Computed values

With r²SCAN, we obtain for a Zn atom (neighbours O at 1.97, 2.02, 2.03 and 2.10 Å; nearest metal Ga at 2.86 Å; 3.79 Å from the defect) at an O vacancy (charge +2; the missing O was bonded to 1 Ga and 3 Zn; nearest metals Ga at 2.1 Å, Zn at 2.4 Å, Zn at 2.4 Å, Zn at 2.6 Å and Zn at 3.3 Å) in a-GaZnO (Ga:Zn = 1:2) (remark: not checked against measurements; a learned potential made the glass; includes a lasting rearrangement of the glass; without the cell's charged background, about 0.2 eV higher per unit of positive charge; with the core hole its sign may differ) a Zn 1s binding energy shift in the initial-state approximation, relative to the Zn mean in the pristine film of 0.21 eV and an initial-state ΔBE(Zn 1s) vs. the same atom without the defect of -0.74 eV.
With r²SCAN, we obtain for Mo Σ5 (001) twist GB (bcc) with Ga (one solute per 0.99 nm² of boundary area) (remark: only its sign was checked against measurements) a ΔW_sep per solute atom (Rice-Wang), solute at the most stable site of either fracture surface, negative for embrittlement of -1.04 eV and a change in the Griffith work of interfacial separation due to the solute (most stable site on either fracture surface) of -0.17 J/m².
Calculations on H₂O* + F* → HF* + OH* on Al/Cu-terminated θ-CuAl₂(101) with optB88-vdW//rev-vdW-DF2 (remark: the same calculation in rev-vdW-DF2 missed its lab check; a lower minimum lies just before the saddle) yield an activation energy relative to the separately adsorbed reactants of 0.70 eV.
Calculations on a shorted capacitor of polar (Pca21) Hf0.5Zr0.5O2 (001) between O-ended IrO2(100) electrodes (8 cation planes thick, ordered alloy, rutile IrO2 strained to fit the film, abrupt single-domain model, polarization counted from cubic fluorite, with 1/2 O added and 1/2 H added for each outermost cation at its top interface, polarized away from the top interface) with RPBE on r2SCAN+rVV10 geometries (remark: not checked against measurements; the reference film became distorted at an interface) yield a Φn(top interface) − Φn(stoichiometric top interface) of 0.22 eV.